- zinc-blende ZnS (F-43m), interstitial Cr: DD-RSH-CAM (remark: a lower state may be missing; this method missed its lab check on levels) zero-phonon line energy E_ZPL for capture of an electron by the defect with charge +2 2.34 eV, dFC (electron capture, initial charge state +2) 0.75 eV, Eem (radiative e⁻ capture, initial charge +2) 1.59 eV, PL FWHM (300 K, electron capture, initial charge +2) 0.48 eV
- the gas-phase reaction Mo(MeCp)(CO)(NO) + SiF(OH)(OSiH3)2 → MoH(OSiF(OSiH3)2)(MeCp)(CO)(NO), second reactant: a molecular model of a silanol beside a fluoride; surface modeled: silica: transition-state theory with Eckart tunneling on r2SCAN-D4//ωB97X-D3(BJ) (remark: not checked against measurements; overstated, as the saddle lies below the reactants) base-10 logarithm of the limiting high-pressure rate constant k∞ in cm³ molecule⁻¹ s⁻¹ at 100 °C -10.9, base-10 logarithm of the limiting high-pressure rate constant k∞ in cm³ molecule⁻¹ s⁻¹ at 200 °C -12.3, base-10 logarithm of the limiting high-pressure rate constant k∞ in cm³ molecule⁻¹ s⁻¹ at 300 °C -13.2, base-10 logarithm of the limiting high-pressure rate constant k∞ in cm³ molecule⁻¹ s⁻¹ at 400 °C -13.9
- a perfect crystal of fcc Cu, pulled normal to (001) at 0 K with the lateral lattice held and no shear, in its smallest cell, which allows no slip, tension positive: DFT (PBEsol) normal stress under 18% tensile strain 23.0 GPa, normal stress under 21% tensile strain 24.8 GPa, normal stress under 24% tensile strain 26.3 GPa, normal stress under 27% tensile strain 27.3 GPa, normal stress under 30% tensile strain 27.8 GPa, normal stress under 33% tensile strain 28.0 GPa
- the reaction Hf(MeCp)(NH)* → Hf(MeCp)N* + H* on Hf/N-terminated HfN(100): harmonic transition-state theory on RPBE//rev-vdW-DF2 (remark: the barrier may be too low, as DFT didn't follow the whole path) log10(k1/s⁻¹), forward step, T = 200 °C 2.5, log10(k1/s⁻¹), forward step, T = 300 °C 4.3, log10(k1/s⁻¹), forward step, T = 400 °C 5.5, common logarithm of the rate constant of the back reaction in s⁻¹ per site, at 300 °C and unit coverages 7.4
- ferroelectric orthorhombic HfO2, O_i-Ti_Hf pair, charge -1, spin 1/2, about C1 symmetry, nucleus: O with 1 Ti at 1.92 Å, 1 O at 2.02 Å and 2 Hf at 2.08 to 2.39 Å, part of the defect, 2.02 Å from the atom with the most spin: HSE06 hybrid DFT (remark: this charge is never the stable one; the electron may be partly the host's own) spin-up minus spin-down p occupation in the atom's PAW sphere 0.330 electrons
- diamond (C), S_C-O_C pair, charge +1, spin 1/2, about Cs symmetry, nucleus: C with 4 C at 1.54 to 1.55 Å, 2.51 Å from the atom with the most spin, mean of 2 alike: r2SCAN on HSE06 geometries ∫(ρ↑ − ρ↓) dV over the atom's Voronoi cell 0.011 electrons
- reactant complex of the gas-phase abstraction Ir(EtCp)(CO)2 + O → Ir(cyclo[C(CHCH3)CHCHCHCH])(CO)2 + OH, triplet state: PW6B95-D3(BJ)//ωB97X-D3(BJ) (remark: not checked against measurements) H − H(separated reactants) at 298 K -58.2 kJ mol⁻¹
- WO2Cl2 adsorbed on (112)-oriented, Si-terminated tetragonal WSi2 after prior adsorption of 12.1 O atoms/nm², supercell area of 1.24 nm²: rev-vdW-DF2 (remark: the surface itself rearranges; the layer rearranges into a higher form than its reference, and a lower one may exist; an adsorbed state may be short-lived; it may split as it lands; may include a further rebuilding of the surface) shortest W–Si bond length between adsorbate and surface 2.61 Å, shortest W(adsorbate)–W(surface) bond length 2.68 Å, shortest Cl–Si bond length between adsorbate and surface 2.11 Å, shortest O–Si bond length between adsorbate and surface 1.68 Å, longest W–Cl bond in the adsorbed species 2.68 Å, length of the W–O bond in the adsorbed state 1.88 Å
- amorphous In-Ga-Zn oxide (In:Ga:Zn = 2:1:1), O atom (bonded to 1 Ga and 2 Zn; 3.11 Å from the defect) at an O vacancy holding one H (charge -1; as H on metal; the missing O was bonded to 1 In, 1 Ga and 1 Zn; nearest metals Ga at 1.5 Å, In at 1.9 Å, Zn at 2.4 Å, Ga at 3.4 Å and Ga at 3.6 Å): LAK on r2SCAN geometries (remark: such values missed their lab check; a learned potential made the glass; it may ionize in a larger cell; metals trap two of the electrons, and in HSE06 such forms are almost never as stable as charge +1) ¹⁷O QCC (C_Q) 3.94 MHz
- non-crystalline In–Ga–Zn oxide with [In]:[Ga]:[Zn] = 3:1:1, O atom (bonded to 1 In and 2 Ga; 3.21 Å from the defect) at interstitial H (charge -1; as a hydroxyl; nearest metals Ga at 2.4 Å, Zn at 2.5 Å, In at 2.6 Å, In at 2.8 Å and In at 2.9 Å): r2SCAN meta-GGA (remark: not checked against measurements; a learned potential made the glass; it may ionize in a larger cell; metals trap two of the electrons, and in HSE06 such forms are almost never as stable as charge +1; includes a lasting rearrangement of the glass; without the cell's charged background, about 0.2 eV higher per unit of positive charge; with the core hole its sign may differ) initial-state ΔBE(O 1s) vs. the O mean in the defect-free film 0.23 eV, initial-state O 1s core-level binding energy shift relative to the same atom in the defect-free structure 0.03 eV
- cubic Y2O3 (Ia-3), Zr_Y-F_O pair, charge -1, spin 1/2, on the Y site with 6 O at a mean 2.28 Å, about C1 symmetry, nucleus: F with 3 Y at 2.27 to 2.38 Å, part of the defect, 2.31 Å from the atom with the most spin: DD-PBE0 on HSE06 geometries ¹⁹F isotropic hyperfine interaction A_iso 10.6 MHz, ¹⁹F dipolar hyperfine coupling T (A∥ = A_iso + 2T) 1.98 MHz, ∫(ρ↑ − ρ↓) dV over the atom's Voronoi cell 0.004 electrons
- Zn and Hf co-doped wurtzite AlN (8.33% and 8.33% of cation sites, respectively), (0001) film, -3% biaxial strain, Al40Zn4Hf4N48 SQS cell, homogeneous polarization switching via the h-BN-like structure: r2SCAN meta-GGA (remark: the same calculation in r2SCAN+rVV10 missed its lab check; real films switch at far lower fields) intrinsic coercive field from the maximum slope of the switching path, forward 47.9 MV/cm, intrinsic coercive field from max. dE/dP along the path, backward switching 46.8 MV/cm
- WC (P-6m2), free-standing 1.28 nm thick (0001) film, 9-atomic-layer slab, W termination on both surfaces, ordered N overlayer adsorbed on the upper one at a coverage of 6.8 atoms/nm², 300 K, current ∥ [11-20]: r2SCAN meta-GGA (remark: not checked against measurements) Sharvin conductance per unit width 7.39 G₀/nm, conductance per unit cross-section in the ballistic limit 0.448 ×10¹⁵ S/m², ballistic conductance per area normalized to the bulk value 1.69, conductivity relative to bulk at the same constant relaxation time 1.38, ballistic conductance normalized to the clean-film value in the same crystallographic direction 1.14
- substitutional B on the Si site with added H near the HfO2/Si(001) interface, 8.6 Å deep in Si, interface 1, top HfO2/Si(001) interface: r2SCAN meta-GGA (remark: one site in one model; not checked against measurements) binding energy of H relative to a free H atom (positive if bound), charge state -1 before and after binding 1.21 eV, binding energy relative to an isolated H atom with the Fermi level at the Si valence band maximum (positive = bound) 2.21 eV, energy gained on binding a free hydrogen atom when the Fermi level lies at silicon mid-gap 1.83 eV, E_bind (isolated H atom reference, EF = E_CBM(Si), > 0 if bound) 1.45 eV
- non-crystalline In–Ga–Zn oxide with [In]:[Ga]:[Zn] = 5:1:3, Zn atom (bonded to 4 O; 3.21 Å from the defect) at an O vacancy holding one H (charge -1; as H on metal; the missing O was bonded to 2 In, 1 Ga and 1 Zn; nearest metals Ga at 1.8 Å, In at 2.1 Å, In at 2.2 Å, Zn at 2.2 Å and In at 3.5 Å): LAK on r2SCAN geometries (remark: such values missed their lab check; a learned potential made the glass; it may ionize in a larger cell; metals trap two of the electrons, and in HSE06 such forms are almost never as stable as charge +1; the sign means little, as η is near 1) zinc-67 quadrupolar coupling C_Q 20.0 MHz
- a shorted capacitor of polar (Pca21) Hf0.5Zr0.5O2 (111) between Pt(111) electrodes, 6 cation planes thick, ordered alloy, fcc Pt strained to fit the film, abrupt single-domain model, polarization counted from cubic fluorite, with 1/2 H added for each outermost cation at its top interface, polarized away from the top interface: RPBE on r2SCAN+rVV10 geometries (remark: not checked against measurements) out-of-plane electric field E_film (negative if opposed to the polarization P) 1.6 MV/cm